otherwise pristine 2×1-reconstructed silicon (001) surface, band of the Si-H stretch of SiH bonded to three Si (one mode per cell) at the reacting site before the step Br* + H* → HBr(g) (at the two atoms of one dimer (Si-Br and Si-H)), computational cell 2.4 nm² in area by r2SCAN+rVV10 -> harmonic wavenumber 2175 cm-1, anharmonic wavenumber (Morse estimate) 2095 cm-1, harmonic wavenumber with D in place of H 1565 cm-1
intermediate in the aqueous oxidation of the Si-Si bond of SiH2(OH)-SiH3 (a cluster model of silicon) by H2O2 with HF, 3 further explicit waters, etchant at 1 mol/L, its parts already together, multistep oxidation; at this point: adduct by ωB97M-V/SMD//B3LYP-D4 -> Si-Si Wiberg bond order (bond to the leaving group) 0.97, intrinsic atomic orbital charge on the central Si 0.81 e, intrinsic atomic orbital charge on the leaving Si 0.34 e
splitting of surface-bound SiH₄ into adsorbed SiH₃ and one hydrogen adatom on the silicon-terminated (112) face of tetragonal WSi₂ precovered with 6.4 bromine atoms per square nanometer, slab area 1.24 × 10⁻¹⁴ cm² per cell by harmonic transition-state theory on r2SCAN+rVV10//rev-vdW-DF2 (remark: the same calculation in rev-vdW-DF2 missed its lab check on clean surfaces' barriers; the surface itself rearranges; the layer has a lower arrangement that the search missed) -> log10 of the forward rate constant in s⁻¹ (200 °C) 2.5, log10 of the forward rate constant in s⁻¹ (300 °C) 4.0, log10 of the forward rate constant in s⁻¹ (400 °C) 5.1
clean (101̄0) facet of GaN, ordered monolayer of the alcohol C10H5F17O (R-OH → RO* + H*, R = 1H,1H,2H,2H-perfluorodecyl, H* on a surface anion) by r2SCAN+rVV10 on rev-vdW-DF2 geometries (remark: this kind of calculation missed its lab check) -> packing density with the lowest energy per molecule (out of 2.03, 2.43 and 3.04) 2.03 molecules/nm²
(110) face of bare tantalum, ordered monolayer of the amine C18H39N (R-NH2 → RNH2*, R = octadecyl), surface density 5.21 molecules per nm², 2 in each cell by optB88-vdW on rev-vdW-DF2 geometries (remark: not checked against measurements) -> reaction energy per molecule (from the uncoated surface and the gas, negative if favourable) -3.01 eV
gas-phase ligand exchange Hf(N(CH3)2)3Cp + Zn(C2H5)2 → Hf(N(CH3)2)2(C2H5)Cp + Zn(N(CH3)2)(C2H5) by ωB97X-D3(BJ) -> Hf-C distance (new bond in the first product) 2.26 Å, Hf-C Mayer bond order (new bond in the first product) 1.00, Hirshfeld charge on the Hf in the first product 0.60 e, Zn-N distance (new bond in the second product) 1.82 Å, Zn-N Mayer bond order (new bond in the second product) 0.98, Hirshfeld charge on the Zn in the second product 0.50 e
rutile (titanium dioxide), Al_Ti-Mg_Ti associate, charge 0, spin 1/2, about C1 symmetry, nucleus: O with 1 O at 1.33 Å, 1 Al at 1.94 Å, 1 Mg at 2.29 Å and 1 Ti at 2.63 Å, 1.33 Å from the atom with the most spin by HSE (remark: a lower, rearranged state exists; the sign means little, as η is near 1) -> quadrupole coupling eQVzz/h of ¹⁷O -14.9 MHz, field-gradient asymmetry η 0.90
free-standing wurtzite (P6_3mc) ZnO(0001) slab with 7 cation layers, 2×2 cell, 2 OH⁻ on the positive face and 2 H⁺ on the negative face, 1 Ca substituting Zn per 36 Å² cell, dopants in the outermost cation layer of the negative face by r2SCAN+rVV10 (remark: not checked against measurements) -> mean change on doping in the bond vectors of cation layer 7 (counted from the polarization's positive face) 0.27 Å
silicon carbide in P6₃mc, Si-site W impurity at the basal 90° Shockley partial dislocation with C core, 4H polytype, Burgers vector 1/3⟨1-100⟩, line along ⟨11-20⟩, glide plane (0001), core structure: glide set, with the double-period reconstruction, one defect per 12.3 Å of line by r²SCAN -> distance from W to its nearest atom (in the bulk, charge +1) 1.98 Å, Löwdin charge of W (in the bulk, charge +1) 1.18 e, Hirshfeld moment of W (in the bulk, charge +1) 0.67 μB
substitutional Cl at the O site in a-InGaZnO with In:Ga:Zn = 5:1:6, O site, d(O–Zn) = 1.94, 1.97, 2.03 Å and d(O–In) = 2.10 Å in the defect-free cell by HSE06 (relaxed in HSE06) (remark: a learned potential made the glass; not checked against measurements; one site in one model; includes a lasting rearrangement of the glass) -> reaction energy of filling the O vacancy (negative if favourable) (from ½Cl2, charge +2 when empty and +1 when filled, Fermi level at the conduction band minimum) -1.55 eV
perovskite BaTiO3 with 1 In for Ti and 1 interstitial H in 8 formula units, lowest arrangement found, stress-free, space group P1, pseudocubic axes a ≤ b ≤ c, single domain at 0 K and fixed strain by DFT-LDA (remark: the same calculation in r2SCAN+rVV10 missed its lab check; functionals disagree over twofold along one direction; the cell is polar, so this may be a frozen ferroelectric's response) -> mean static permittivity 65.0, static permittivity along a 113, static permittivity along b 52.0, static permittivity along c 30.5
gas-phase protolysis Sc(Me-amd)3 + HI → Sc(Me-amd)2I + HMe-amd, HMe-amd: N,N'-dimethylacetamidine, Me-amd: N,N'-dimethylacetamidinate by ωB97X-D3(BJ) -> Sc-I distance (new bond in the first product) 2.71 Å, Sc-I Mayer bond order (new bond in the first product) 0.90, Hirshfeld charge on the Sc in the first product 0.49 e, H-N distance (new bond in the second product) 1.00 Å, H-N Mayer bond order (new bond in the second product) 0.97
non-crystalline In–Ga–Zn oxide with [In]:[Ga]:[Zn] = 3:1:1, O atom (bonded to 3 In and 1 Zn; 2.91 Å from the defect) at interstitial H (charge -1; as a hydroxyl; nearest metals In at 2.7 Å, In at 2.7 Å, In at 2.7 Å, In at 2.8 Å and Ga at 3.1 Å) by LAK on r2SCAN geometries (remark: such values missed their lab check; a learned potential made the glass; metals trap two of the electrons, and in HSE06 such forms are almost never as stable as charge +1; includes a lasting rearrangement of the glass) -> quadrupole coupling C_Q of ¹⁷O 3.28 MHz
gaseous MoF5(NHtBu), name: (tert-butylamido)pentafluoromolybdenum by G0W0@ωB97X-D3(BJ)//ωB97X-D3(BJ) (remark: not checked against measurements) -> binding energy of occupied level 13 (counted from the highest, with levels of like energy grouped) 15.3 eV, binding energy of occupied level 14 (counted from the highest, with levels of like energy grouped) 15.5 eV, binding energy of occupied level 15 (counted from the highest, with levels of like energy grouped) 16.1 eV, binding energy of occupied level 16 (counted from the highest, with levels of like energy grouped) 16.1 eV, binding energy of occupied level 17 (counted from the highest, with levels of like energy grouped) 16.7 eV, binding energy of occupied level 18 (counted from the highest, with levels of like energy grouped) 17.3 eV
Ti2CN in I41/amd, Au migration by the vacancy mechanism, an ordered alloy, on Ti's site, paired with a vacancy of Ti by RPBE on r2SCAN geometries (remark: the same calculation in r2SCAN missed its lab check; diffusion in real samples may be far faster) -> activation energy of diffusion with equilibrium vacancies (against bulk Ti) 7.34 eV
diamond (carbon), Al_C-Ge_C associate, most stable geometry for each charge state by r²SCAN (remark: the pair may not be bound) -> transition level above valence band (0/-1) 2.64 eV, pressure coefficient of the transition level's height above the valence band (0/-1) 10 meV/GPa, pressure coefficient of the transition level's depth below the conduction band (0/-1) -5 meV/GPa
hydroxylated monoclinic HfO2(-111), with 2.3 terminal OH and 2.3 bridging OH per nm², O atom (bonded to S, and to Hf of the surface; one of 2 alike) of intact adsorbed SO2, coverage 0.76 per nm² by HSE06 ΔSCF on r2SCAN+rVV10 geometries (remark: not checked against measurements) -> core-level O 1s binding-energy shift (relative to O bonded to S in gaseous SO2) -3.06 eV
monoclinic (P21/c) Hf0.5Zr0.5O2 with Y on 3.12% of the cation sites and P on 3.12% of the cation sites, stress-free, one quasi-random Hf15Zr15YPO64 cell by r2SCAN+rVV10 -> density 7.705 g/cm³, effective polar phonon frequency 343 cm-1
amorphous InGaZnO4 of low density (5.53 g/cm³), random O atom, defect-free by LAK with a full core hole on r2SCAN geometries (remark: such values missed their lab check; a learned potential made the glass) -> centroid of the O K-edge absorption (over 528 to 548 eV, with 1 eV broadening, calibrated to ZnO's measured peak, mean over the 4 sites where it's bonded to 4 In) 538.36 eV, centroid of the O K-edge absorption (over 528 to 548 eV, with 1 eV broadening, calibrated to ZnO's measured peak, mean over the 6 sites where it's bonded to 1 In and 2 Ga) 538.67 eV, centroid of the O K-edge absorption (over 528 to 548 eV, with 1 eV broadening, calibrated to ZnO's measured peak, mean over the 10 sites where it's bonded to 1 In, 1 Ga and 1 Zn) 538.49 eV, centroid of the O K-edge absorption (over 528 to 548 eV, with 1 eV broadening, calibrated to ZnO's measured peak, mean over the 4 sites where it's bonded to 1 In, 1 Ga and 2 Zn) 538.63 eV
w-aluminum nitride, C_N-Si_Al associate, charge +1, Cs symmetry, atom: the defect's C, with 1 Si and 3 Al as neighbours by HSE06 at r2SCAN's lattice -> single-atom (Einstein) wavenumber (stiffest axis, with all other atoms held) 786 cm-1
α-beryllium oxide, B_Be, charge -3, atom: Be with 3 O at 1.62 to 1.70 Å, 1 B at 1.77 Å and 2 Be at 2.12 to 2.28 Å, 1.8 Å from the defect by r2SCAN ΔSCF (remark: such values missed their lab check, which had only other elements; functionals differ on Be's initial-state shifts) -> initial-state part of the Be 1s shift (relative to the perfect crystal) -2.47 eV, final-state (screening) part of the Be 1s shift (relative to the perfect crystal) -0.65 eV
Mo(110), with half a layer of O in threefold hollows (2×1), Co atom (in C12H10Co2O6; bonded to 4 C and Co, and to 2 Mo of the surface) of reacted dicobalt hexacarbonyl tert-butylacetylene (rearranged), coverage 0.55 per nm² by r2SCAN on r2SCAN+rVV10 geometries (remark: other products may be lower) -> Bader charge of Co (ground state) 0.46 e, Bader charge of Co (with the core hole, counting its charge) 0.32 e, adsorbate's gain of Bader electrons with the core hole (which overstates the charge transfer) 0.87
the reaction Al(N(CH3)2)3* → Al(N(CH3)2)2* + N(CH3)2* on Al-terminated θ-CuAl2(001) precovered with 8.2 Cl per nm², 1.83 nm² cell by RPBE//rev-vdW-DF2 (remark: the surface itself rearranges; the layer rearranges into a higher form than its reference, and a lower one may exist; getting through the layer probably has a higher barrier; only an estimate, as no saddle converged; the reactant is unbound in this method, so this means little) -> activation barrier from the adsorbed reactant 3.20 eV
non-crystalline In–Ga–Zn oxide with [In]:[Ga]:[Zn] = 2:1:1, In atom (bonded to 6 O; 2.69 Å from the defect) at interstitial H (charge -1; as a hydroxyl; nearest metals Zn at 2.6 Å, Ga at 2.7 Å, In at 2.7 Å, In at 2.7 Å and Zn at 3.1 Å) by r²SCAN (remark: not checked against measurements; a learned potential made the glass; it may ionize in a larger cell; metals trap two of the electrons, and in HSE06 such forms are almost never as stable as charge +1; without the cell's charged background, about 0.2 eV higher per unit of positive charge; with the core hole its sign may differ) -> initial-state In 1s binding-energy shift (relative to its element's mean in the defect-free film) -0.09 eV, initial-state In 1s binding-energy shift (relative to the same atom without the defect) 0.15 eV